Computed values

Crystal, Space group, Method, Result
Cd3GeCl8, R-3m, r2SCAN+rVV10, dNN(Cd–Cl) 2.64 angstrom; dNN(Ge–Cl) 2.68 angstrom
Ca3N3V, "Cmcm, orthorhombic", r²SCAN, dNN(V–N) 1.80 angstrom; dNN(Ca–N) 2.43 angstrom
SSe3Sn3, "P2_1/m, monoclinic", r2SCAN+rVV10, dNN(Sn–S) 2.58 angstrom; dNN(Sn–Se) 2.66 angstrom
Ca2FeReO6, P21/c, r²SCAN, dNN(Re–O) 1.93 angstrom; dNN(Fe–O) 2.02 angstrom; dNN(Ca–O) 2.33 angstrom
GaS6Y3, "Cmc2_1, orthorhombic", r²SCAN, dNN(Ga–S) 2.26 angstrom; dNN(Y–S) 2.67 angstrom
Sc6FeTe2, P-62m, r²SCAN, dNN(Sc–Fe) 2.65 angstrom; dNN(Sc–Te) 3.02 angstrom
La2O10Ti3V, "I-4m2, tetragonal", r²SCAN, dNN(Ti–O) 1.84 angstrom; dNN(V–O) 1.97 angstrom; dNN(La–O) 2.48 angstrom
2H-silver nickelate, "P6_3/mmc, hexagonal", r2SCAN+U, dNN(Ni–O) 1.97 angstrom; dNN(Ag–O) 2.06 angstrom
MgNi2O4, "I4_1/amd, tetragonal", r²SCAN, dNN(Ni–O) 1.89 angstrom; dNN(Mg–O) 1.96 angstrom
HgILiS, "Pmma, orthorhombic", r2SCAN+rVV10, dNN(Hg–S) 2.38 angstrom; dNN(Li–S) 2.47 angstrom; dNN(Li–I) 2.74 angstrom
Bi2PtSe2Sn2, "C2/m, monoclinic", r2SCAN+rVV10, dNN(Pt–Sn) 2.67 angstrom; dNN(Sn–Se) 2.73 angstrom; dNN(Pt–Bi) 2.75 angstrom
InV3O8, P1, r2SCAN+U, dNN(V–O) 1.65 angstrom; dNN(In–O) 2.05 angstrom
In4As3P, Pmm2, r2SCAN+rVV10, dNN(In–P) 2.56 angstrom; dNN(In–As) 2.62 angstrom
Ag2CrO2(PO4), C2/m, r²SCAN, dNN(P–O) 1.53 angstrom; dNN(Cr–O) 1.59 angstrom; dNN(Ag–O) 2.21 angstrom
CoPO3F·3H2O, P-1, r2SCAN+U+rVV10, dNN(H–O) 0.97 angstrom; dNN(P–O) 1.51 angstrom; dNN(P–F) 1.58 angstrom; dNN(Co–O) 2.06 angstrom
lanthanum heptatantalate, "P-6c2, hexagonal", r²SCAN, dNN(Ta–O) 1.91 angstrom; dNN(La–O) 2.47 angstrom
CLa2, "R-3m, rhombohedral", r2SCAN+rVV10, dNN(La–C) 2.59 angstrom
Cl2CrI, "C2/m, monoclinic", r2SCAN+U+rVV10, dNN(Cr–Cl) 2.36 angstrom; dNN(Cr–I) 2.71 angstrom
P7Rb3S25Ti3, "P6_3, hexagonal", r2SCAN+rVV10, dNN(P–S) 1.95 angstrom; dNN(Ti–S) 2.39 angstrom; dNN(Rb–S) 3.40 angstrom
Ti3GeO7, P21/m, r²SCAN, dNN(Ti–O) 1.76 angstrom; dNN(Ge–O) 1.86 angstrom
BaF10Te2, "C2/c, monoclinic", r2SCAN+rVV10, dNN(Te–F) 1.92 angstrom; dNN(Ba–F) 2.66 angstrom
GeInSe, "R-3m, rhombohedral", r2SCAN+rVV10, NN Ge–Ge separation 2.46 angstrom; dNN(In–Ge) 2.62 angstrom; dNN(In–Se) 2.64 angstrom
C2Ti2V, "C2/m, monoclinic", r²SCAN, dNN(V–C) 1.99 angstrom; dNN(Ti–C) 2.05 angstrom
GeSe4V, "P2/m, monoclinic", r2SCAN+rVV10, dNN(V–Se) 2.50 angstrom; dNN(Ge–Se) 2.54 angstrom
CrPdSe4, "C2/m, monoclinic", r2SCAN+rVV10, dNN(Cr–Se) 2.49 angstrom; dNN(Pd–Se) 2.51 angstrom
Pt2SbTe2, "P6_3/mmc, hexagonal", r2SCAN+rVV10, dNN(Pt–Te) 2.69 angstrom; dNN(Pt–Sb) 2.76 angstrom
monoclinic Gd2O3, C2/m, r²SCAN, dNN(Gd–O) 2.23 angstrom
La3AgSnS7, P63, r²SCAN, dNN(Sn–S) 2.36 angstrom; dNN(Ag–S) 2.46 angstrom; dNN(La–S) 2.94 angstrom
titanium pyroarsenate, "C2/c, monoclinic", r²SCAN, dNN(As–O) 1.66 angstrom; dNN(Ti–O) 1.93 angstrom
InSeSi, "R-3m, rhombohedral", r2SCAN+rVV10, NN Si–Si separation 2.39 angstrom; dNN(In–Si) 2.59 angstrom; dNN(In–Se) 2.62 angstrom
Ca2FeO6Pt, "P2_1/c, monoclinic", r²SCAN, dNN(Fe–O) 1.90 angstrom; dNN(Pt–O) 2.00 angstrom; dNN(Ca–O) 2.31 angstrom
Ag5LaLi4, "P4/mmm, tetragonal", r²SCAN, dNN(Li–Ag) 2.74 angstrom; dNN(La–Ag) 3.29 angstrom